crystal, symmetry, method, energy of mixing from Pd2ZnSi2 and Ag2ZnSi2 in the C2/m structure [meV/atom]
AgPdZnSi2, C2, RPA@r2SCAN, 2.966